First-principles data

Q: What does RPA@r2SCAN give for Ta7NbPt4 in #107?
A: The Nb2Pt–Ta2Pt mixing energy (P4/nmm endmembers as reference) is 2.026 meV per atom.